DFT results

free-standing (101) slab of tetragonal (P42/nmc) ZrO2 with 5 cation layers, indexed with a = 3.6 Å, b = 3.6 Å, c = 5.2 Å, O adatoms in a peroxo configuration, 4 per 45 Å² cell on each face; r²SCAN+rVV10 (remark: not checked against measurements); E_surf (mean of both faces, relative to the crystal and free O2 at 0 K) 2.12 J/m2; E − E_ref (ref.: bulk monoclinic P21/c with isolated O2 at 0 K) 662.2 meV per cation; relative energy of the parent bulk polymorph, referenced to bulk monoclinic P21/c 60.9 meV per cation; oxygen adsorption energy E_ads per adatom in the peroxo configuration, with respect to the clean film and O2 (exothermic if negative) 0.467 eV; unsigned vacuum potential jump ΔV_vac between opposite faces 0.14 eV; ΔIP vs. bare film (bulk VBM reference, mean of both surfaces) 0.38 eV
low-density amorphous structure of InGaZnO4 at 5.24 grams per cubic centimetre, O atom (bonded to 1 In, 1 Ga and 1 Zn; 3.36 Å from the defect) at interstitial H (charge -1; as a hydroxyl; nearest metals Zn at 2.7 Å, In at 2.8 Å, Ga at 2.8 Å, In at 3.0 Å and Zn at 3.1 Å); LAK on r²SCAN geometries (remark: such values missed their lab check; a learned potential made the glass; metals trap two of the electrons, and in HSE06 such forms are almost never as stable as charge +1; includes a lasting rearrangement of the glass); ¹⁷O NMR quadrupolar coupling parameter C_Q 5.07 MHz
ScCl2(C2H4)⁻ + Cl dissociation channel of electron attachment to an isolated ScCl3(C2H4) molecule; r²SCAN-D4//ωB97X-D3(BJ) (remark: not checked against measurements); thermochemical threshold Eth(0 K) 2.60 eV
amorphous SiO2 with 4.1×10¹⁴ OH/cm², reaction O-H* + Ru(EtCp)2 → O-Ru(EtCp)* + EtCpH (Ru(EtCp)2 = bis(ethylcyclopentadienyl)ruthenium) at a full inhibitor layer of butyltrihydroxysilane (bound by Si(nBu)(OH)3 + H* → SiC4H11O2* + H2O; 2.8 per nm²), surface cell area 1.45 nm², p = 10 Pa; transition-state theory on r²SCAN+rVV10 (remark: not checked against measurements; from a constrained structure, not a true saddle; one patch of a glass that a learned potential made; the slab has a lower form; with estimated vibrations); log10 of the prefactor of the reaction from the adsorbed state in s⁻¹ at 250 °C 11.1; log10 of the forward rate constant from the adsorbed state (s⁻¹) at 250 °C -18.0
CH2CH/Ni(111); rev-vdW-DF2; adsorbate net charge from Bader charge analysis -0.38 e; work function change upon adsorption at one adsorbate per 0.85 nm² -0.45 eV; highest harmonic vibrational frequency of the adsorbate 3063 cm⁻¹
Ru(0001) slab, initially bare, with N surface coverage of 7.9 atoms per square nanometre, 0.76 nm² slab cell; rev-vdW-DF2//r²SCAN+rVV10 (remark: r2SCAN+rVV10 missed its lab check on level shifts); work function 6.11 eV; shift in work function (ΔΦ) caused by the surface modification 0.88 eV
bare copper(111), reaction HfCp(NMe2)3 → Hf(C5H5)(NMe2)2* + NMe2* (HfCp(NMe2)3 = (cyclopentadienyl)tris(dimethylamido)hafnium) at a full inhibitor layer of 1,2,4-triazole (bound by triazole → C2H2N3* + ½ H2; 5.4 per nm²), in-plane cell area 1.48 nm²; rev-vdW-DF2//r²SCAN+rVV10 (remark: not checked against measurements; a lower path may exist; an unconfirmed saddle; the inhibitors move aside, over an unknown barrier); ETS relative to the separated reactants 1.27 eV; activation barrier from the adsorbed state 2.47 eV; inhibitor-induced shift in transition-state energy (inhibited minus uninhibited surface, each at its best site) 1.47 eV
Al(CH3)3/Mo(110); detailed balance with unit sticking on r²SCAN+rVV10//rev-vdW-DF2 (remark: the same calculation in rev-vdW-DF2 missed its lab check on binding energies; some starts fell apart, so it may be short-lived); common logarithm of the desorption rate coefficient k_des in s⁻¹ at 200 °C -3.8; common logarithm of the desorption rate coefficient k_des in s⁻¹ at 300 °C 0.2; common logarithm of the desorption rate coefficient k_des in s⁻¹ at 400 °C 3.0